{"compound": "hexagonal GaNbC2", "space_group": "No. 186", "method": "DFT (PBEsol)", "remark": "without LO-TO splitting", "highest phonon wavenumber at q = 0 (without LO–TO splitting) [1/cm]": 773}
{"compound": "Li4TaCo3O8", "space_group": "R-3m", "method": "DFT (PBEsol)", "net magnetization [Bohr magnetons per atom]": 0.62}